formula & symmetry & case & functional & remark & result \\
\hline
ferroelectric orthorhombic HfO$_{2}$ & - & F–Si defect pair (F$_{\mathrm{O}}$–Si$_{\mathrm{Hf}}$), charge 0, spin 1/2, on the O site with 3 Hf at a mean 2.10 Å, about C1 symmetry, nucleus: O with 1 Si at 1.72 Å and 3 Hf at 2.27 to 2.33 Å, 1.72 Å from the atom with the most spin & HSE & this charge is never the stable one; the electron may be partly the host's own & site-projected net spin of p character (PAW sphere) 0.035 electrons \\
wurtzite GaN & P63mc & Li on Ga's site next to O on N's site, charge 0, spin 1/2, about Cs symmetry, nucleus: N with 4 Ga at 1.95 to 1.96 Å, 2.99 Å from the atom with the most spin, mean of 2 alike & DD-PBE0 on HSE06 geometries & - & ¹⁴N isotropic hyperfine coupling constant 3.54 MHz; nitrogen-14 anisotropic hyperfine parameter (A∥ − a)/2 2.67 MHz; ¹⁴N nuclear quadrupole coupling constant 0.25 MHz; Voronoi atomic spin population ρ 0.047 electrons \\
bare TiN(100) & - & C atom (in C4H10N; bonded to 3 H and C; one of 2 alike) of the adsorbed product of the step SiH2(NEt2)2 → SiH2(NEt2)* + NEt2*, coverage 0.86 per nm² & PBEsol ΔSCF on r2SCAN+rVV10 geometries & its lab check passed, but had no case like this; the program warned about the relaxation's electronic state; the product may have lower forms; the hole is probably overscreened in this small cell & C 1s binding energy (referenced to the Fermi level, calibrated to one measured line) 285.67 eV \\
bulk GaAs (F-43m) in which Zr substitutes for 6.25% of the Ga (N_Zr = 1.4×10²¹ cm⁻³) & - & periodic neutral impurities, r2SCAN lattice of the undoped host, spin-orbit coupling neglected & TASK on r2SCAN geometries & not checked against measurements & CBM-referenced L-valley energy of the dopant-free host 0.340 eV; conduction valley shift (E$_{L}$ − E$_{c}$)_doped − (E$_{L}$ − E$_{c}$)_undoped -0.100 eV \\
wurtzite AlN co-doped with Ca (4.17% of cation sites) and Ge (4.17% of cation sites) & - & fully relaxed, one Al$_{44}$Ca$_{2}$Ge$_{2}$N$_{48}$ SQS, uniform switching through the layered hexagonal (P6_3/mmc) structure & HSE06 on r2SCAN+rVV10 geometries & not checked against measurements & energy barrier for polarization reversal 244.7 meV per formula unit \\
an adlayer of HCOO on Rh(100) & - & 1.16 nm² cell & RPBE//rev-vdW-DF2 & a forced packing, past saturation & integral formation energy per adsorbate at 11.2 nm⁻² coverage, vs. H$_{2}$O(g), CH$_{4}$(g) and H$_{2}$(g) 3.43 eV; integral formation energy per adsorbate at 12.0 nm⁻² coverage, vs. H$_{2}$O(g), CH$_{4}$(g) and H$_{2}$(g) 3.75 eV \\
interstitial H near the interface of Si4O5N2 on Si(001) & - & 0.0 Å into the amorphous Si4O5N2 from interface 1, bonded to 1 Si at charge +1, bonded to 1 Si at charge -1, Fermi level at the VBM of Si, against H2 molecules & r²SCAN & one site in one model; includes a wider rearrangement of the stack; not checked against measurements & E$_{f}$ (q = +1) 0.13 eV \\
4H-SiC & - & B–Mg defect pair (B$_{\mathrm{C}}$–Mg$_{\mathrm{Si}}$), 4H polytype, charge -2, spin 1/2, on the quasi-cubic site of C and the quasi-cubic site of Si, about C3v symmetry, nucleus: Si with 4 C at 1.82 to 1.91 Å, 4.95 Å from the atom with the most spin, mean of 3 alike & r2SCAN on HSE06 geometries & the isotropic part lacks core polarization & ²⁹Si isotropic hf coupling (A$_{xx}$ + A$_{yy}$ + A$_{zz}$)/3 -3.12 MHz; ²⁹Si anisotropic hyperfine parameter b (with A∥ = a + 2b) -0.81 MHz \\